First-principles data

- Rh<sub>5</sub>Ti in Cmmm, orthorhombic, uniaxially strained by -2% along [001]: LDA atomic volume 13 Å^3/atom
- MoNiO<sub>3</sub> in R-3, rhombohedral, +1% equibiaxial strain in (0001): HSE06 (remark: doubtful: the run may have ended in a false, metastable or unconverged electronic or spin state) total magnetic moment per atom 0.2 μ_B/atom
- GaAgZn<sub>2</sub>Ba in I4mm, tetragonal: AM05 density of states within about 0.4 eV of the Fermi energy 0.530 states/eV per atom, mixing energy relative to BaZn<sub>3</sub>Ga and BaAg<sub>3</sub>Ga in the I4mm structure -7.272 meV per atom
- Rh<sub>9</sub>NbTa<sub>2</sub> in P-3m1, trigonal: r2SCAN+rVV10 atomic volume 14 Å^3/atom
- Co<sub>4</sub>IrHf in F-43m, cubic: HSE06 formation energy per atom -0.3 eV atom⁻¹
- ordered Mg<sub>0.4</sub>Zn<sub>0.6</sub>O in I-4m2, tetragonal: MVS hole conductivity effective mass (directional harmonic mean) 1.145 m0
- Li2MgZnH6 in R3, at 12 GPa: HSE06 theoretical E<sub>g</sub>^dir 4.689 eV
- ZnMg<sub>2</sub>STe<sub>2</sub> in Imm2, orthorhombic: PBEsol atomic volume 28 Å^3/atom
- CoMn in Pm-3m: PBEsol density of states within about 0.4 eV of the Fermi energy 0.884 states/eV per atom, spin polarisation in the vicinity of the Fermi level 73.72 %, max. Γ phonon freq. (computed cell) 320.4 cm^-1, highest spin moment of any atom 2.712 μ_B
- ordered SnPbS<sub>0.5</sub>SeTe<sub>0.5</sub> in Pmm2, orthorhombic: LDA theoretical VBM–CBM gap 0.0 eV
- RhRuReGe in F-43m, cubic: PBEsol density of states within about 0.2 eV of the Fermi energy 1.835 states/eV per atom, average electron speed at the Fermi level 1.803 10⁵ m/s
- Ga2Al4P3Sb3 in P3m1: PBEsol formation energy per atom -0.2 eV atom⁻¹
- CuRuCoTi in F-43m, cubic: MACE-MPA-0 (machine-learned potential) G<sub>VRH</sub> 52.53 GPa, isotropic Young's modulus in the Voigt–Reuss–Hill (VRH) scheme 143.4 GPa, elastic modulus C<sub>11</sub> 216.1 GPa, elastic modulus C<sub>12</sub> 158.4 GPa, elastic modulus C<sub>44</sub> 78.42 GPa, Voigt-Reuss-Hill Poisson ratio ν<sub>VRH</sub> 0.365
- ZnCu<sub>2</sub>Sr<sub>2</sub> in Immm, orthorhombic: PBEsol (remark: without LO-TO splitting) ω<sub>max</sub>(Γ) 222 cm^-1
- ordered LuSc<sub>0.5</sub>In<sub>0.5</sub>N<sub>2</sub> in P4/mmm, tetragonal: r2SCAN atomic volume 13 Å^3/atom
- Mo<sub>2</sub>V<sub>5</sub> in I4/mmm, tetragonal, cell parameters taken from Ta<sub>5</sub>Mo<sub>2</sub>: PBEsol minimum optical phonon frequency ω<sub>min</sub> at the Γ point (imaginary modes negative) -34.45 cm^-1